{"formula": "4H-SiC", "case": "hydrogen in an interstitial position next to oxygen in an interstitial position, μ_tot(q = 0) = 1 μB, μ_tot(q = -1) = 0 μB, q = 0 in a metastable atomic configuration", "xc": "DD-r2SCAN", "remark": "one charge is never the lowest (negative U); from an extrapolated curve; such barriers missed their lab check, and real ones can be far lower", "classical capture barrier from the configuration-coordinate curves (hole capture at charge -1) [eV]": 0.08}
{"formula": "Ge–O bond cleavage in Ge(OH)-OGeOH (a cluster model of GeO) by HF together with H₃O⁺ in aqueous solution", "case": "associative route in 1 M pre-associated etchant with 3 extra explicit solvent waters", "xc": "r2SCAN-D4/SMD//B3LYP-D4", "remark": "this method missed its lab check", "Gibbs energy of the first intermediate relative to the separated reactants (adduct, 25 °C) [kJ/mol]": -28.5, "Gibbs energy of the second transition state relative to the separated reactants (Ge-F forms, Ge-O breaks and H transfer, 25 °C) [kJ/mol]": 0.2, "Gibbs energy of the second intermediate relative to the separated reactants (adduct, 25 °C) [kJ/mol]": -36.9, "Gibbs energy of the third intermediate relative to the separated reactants (adduct, 25 °C) [kJ/mol]": -44.0, "Gibbs energy of the fourth transition state relative to the separated reactants (Ge-O forms and Ge-O breaks, 25 °C) [kJ/mol]": -26.8, "Gibbs energy of the product complex relative to the separated reactants (25 °C) [kJ/mol]": -42.5}
{"formula": "GaN with SiO₂ films on its polar faces", "case": "Si atom (bonded to 3 O at 1.54 to 1.57 Å; 2.4 Å from the defect's centre; 2.3 Å into the amorphous SiO2 from the interface at the Ga face (0001) of GaN) at an O vacancy (charge +2; 0.7 Å into the amorphous SiO2 from the interface at the Ga face (0001) of GaN) in a stack", "xc": "r2SCAN ΔSCF on HSE06 geometries", "remark": "atoms' shifts narrowly missed their lab check; one small model of the interface; a final state kept from drawing electrons into an empty level; the frozen core made Si's shifts 12% too large in test molecules", "core-level Si 2p binding-energy shift (relative to the mean line inside the amorphous SiO2 without the defect) [eV]": 1.73}
{"formula": "clean MgO(100)", "case": "ordered monolayer of the phosphonic acid C8H19O3P (R-PO(OH)2 → RPO3H* + H*, R = octyl, H* on a surface anion)", "xc": "BEEF-vdW on rev-vdW-DF2 geometries", "remark": "not checked against measurements; a small difference, which magnifies errors; at one density or more, protons moved, so the layer isn't quite the equation's product; at one density or more, the molecules pull a cation off the surface, and may etch it", "reaction energy per added molecule (on going from 3.79 to 4.55 per nm², negative if favourable) [eV]": -4.7}
{"formula": "diffusion of the pair of substitutional C and a vacancy on Si sites along the (112)[1-10] symmetric tilt grain boundary in C11b WSi2", "xc": "RPBE", "remark": "not checked against measurements", "segregation energy from the same defect in bulk WSi2 (negative if bound) [eV]": -3.24}
{"formula": "monoclinic HfO₂(1̄11) hydroxylated to 2.3 bridged and 2.3 terminal OH groups/nm²", "case": "N atom (in C8H21HfN2O; bonded to 2 C and Hf, and to Hf of the surface) of the adsorbed product of the step O-Hf(NEt2)3* + H2O → O-Hf(NEt2)2(OH)* + HNEt2 (earlier: Hf(NEt2)4 binds at O-H and loses NEt2 as HNEt2), adsorption density 0.76 nm⁻²", "xc": "HSE06 ΔSCF on r2SCAN+rVV10 geometries", "remark": "not checked against measurements; the product may have lower forms", "core-level N 1s binding-energy shift (relative to N bonded to 2 C and Hf in gaseous Hf(NEt2)4) [eV]": 0.52}
{"formula": "bare Ge(111)-(2×2) surface with adatoms", "case": "reaction H2S(g) → SH* + H* (dissociative adsorption; SH goes to the Ge adatom and H to the Ge rest atom) at an adatom and the nearest rest atom (bare Ge and bare Ge), 1.66 nm² surface cell", "xc": "rev-vdW-DF2//r2SCAN+rVV10", "remark": "not checked against measurements", "adsorption energy before reaction (negative if bound) [eV]": -0.27, "reaction energy (from the separated reactants to the product) [eV]": -0.84}
{"formula": "α-cristobalite SiO₂(101) at a hydroxyl coverage of 4.9 nm⁻² (one OH per silanol Si)", "case": "reaction O-AlMeCl* + H → O-AlCl(CH2)* + H2 (hydrogen abstraction by a radical; following O-H* + AlMe2Cl → O-AlMeCl* + CH4; the grafted Al is bonded to one O and one OH of the surface), 1.63 nm² supercell", "xc": "transition-state theory on RPBE//r2SCAN+rVV10", "remark": "not checked against measurements", "log10 of the rate of crossing the barrier in s⁻¹ (from the gas at 1 Torr, per free site, 100 °C)": 2.1, "log10 of the rate of crossing the barrier in s⁻¹ (from the gas at 1 Torr, per free site, 200 °C)": 2.5, "log10 of the rate of crossing the barrier in s⁻¹ (from the gas at 1 Torr, per free site, 300 °C)": 2.8, "log10 of the rate of crossing the barrier in s⁻¹ (from the gas at 1 Torr, per free site, 400 °C)": 3.0}
{"formula": "amorphous In-Ga-O with In:Ga = 1:2", "case": "In atom (bonded to 6 O; to 5 O without the defect; 3.56 Å from the defect) at interstitial H (charge -1; as a hydroxyl; nearest metals Ga at 2.3 Å, In at 2.5 Å, In at 2.5 Å, In at 2.8 Å and Ga at 3.1 Å)", "xc": "DFT (r2SCAN)", "remark": "such values missed their lab check, which had only other elements; a learned potential made the glass; metals trap two of the electrons, and in HSE06 such forms are almost never as stable as charge +1; includes a lasting rearrangement of the glass", "quadrupole coupling C_Q of ¹¹⁵In [MHz]": 103, "field-gradient asymmetry η": 0.53}
{"formula": "zinc-blende InSb", "sg": "F-43m", "case": "Cd on In's site", "xc": "r2SCAN+rVV10 with HSE06 band edges", "remark": "this method missed its lab check", "highest stable charge [e]": 0.00, "lowest stable charge [e]": -1}
{"formula": "ordered Hf₀.₅Zr₀.₅O₂", "sg": "Pc, #7", "case": "substitutional gallium impurity at the hafnium site next to an oxygen-site vacancy, polar orthorhombic phase, Hf and Zr in alternate (001) planes, charge 0, spin 1/2, on the O site with 2 Hf and 1 Zr at a mean 2.11 Å, about C1 symmetry, nucleus: O with 1 Ga at 2.06 Å, 2 Zr at 2.14 to 2.28 Å and 1 Hf at 2.21 Å, 2.06 Å from the atom with the most spin", "xc": "hybrid DFT (HSE06)", "remark": "this charge is never the stable one", "net p spin on the atom (in its PAW sphere) [electrons]": 0.030}
{"formula": "trigonal Te", "sg": "P3121", "case": "interstitial As", "xc": "hybrid DFT (HSE06)", "remark": "an unsure finite-size correction; a lower state may be missing; spin-orbit coupling matters here, and is left out; a charge may not be stable; this method missed its lab check", "transition level above valence band (+3/+1) [eV]": 0.07, "transition level below conduction band (+3/+1) [eV]": 0.55, "transition level below conduction band (+1/0) [eV]": 0.24, "transition level below conduction band (0/-1) [eV]": 0.18}
{"formula": "amorphous Ga-Zn-O with Ga:Zn = 1:2", "case": "Ga atom (bonded to 5 O; 3.61 Å from the defect) at interstitial H (charge -1; as a hydroxyl; nearest metals Zn at 2.4 Å, Zn at 2.6 Å, Zn at 2.6 Å, Zn at 2.6 Å and Zn at 2.7 Å)", "xc": "HSE06 on r2SCAN geometries", "remark": "such values missed their lab check; a learned potential made the glass; metals trap two of the electrons, and in HSE06 such forms are almost never as stable as charge +1; includes a lasting rearrangement of the glass", "quadrupole coupling C_Q of ⁷¹Ga [MHz]": -7.9}
{"formula": "aqueous half-reaction [CeF2(H2O)7]²⁺ + e⁻ ⇌ [CeF2(H2O)6]⁺ + H2O", "xc": "PBE0-D3(BJ)/SMD//B3LYP-D4 with no outer waters and a literature proton hydration energy", "remark": "the same calculation in ωB97M-V/SMD missed its lab check; the method's mean absolute error on like measurements is 0.38 V", "standard reduction potential vs SHE [V]": 1.76}
{"formula": "Mo(CH₂CHCHCH₂)₃* + O* -> Mo(CH₂CHCHCH₂)₂(CH₂CHCCH₂)* + OH* on Mo (110)", "xc": "RPBE//rev-vdW-DF2", "remark": "the barrier may be far too high, as the path may not begin at the reactant's lowest pose", "activation barrier from the separately adsorbed reactants [eV]": 2.52}
{"formula": "I loss from AlI₃* to give AlI₂* and I* on the Al-terminated (110) facet of Al₃Ti already carrying 17.9 Ti adatoms per nm²", "case": "surface cell area 1.4 nm²", "xc": "rev-vdW-DF2", "remark": "this method missed its lab check on clean surfaces' barriers; the surface itself rearranges; the program warned about an electronic state; the saddle is mainly another motion than the bond's breaking; the clean surface's value is doubtful; further bonds break past the saddle; it binds differently on the clean surface", "energy of the transition state less that on the clean surface, both relative to the gas [eV]": -1.85}